At the r2SCAN+rVV10 level, ScBH in R-3m, rhombohedral shows a magnetic moment of 0.00 μ_B/atom.
According to r2SCAN+rVV10, RbAg2TaS4 in I-42m, tetragonal has a magnetic moment of 0.00 μ_B/atom.
At the r2SCAN level, KFeSe2 in C2/m, monoclinic shows a magnetic moment of 0.00 μ_B/atom.
At the r2SCAN level, BeAl3ZrO3(BO3)3 in R32 shows a magnetic moment of 0.00 μ_B/atom.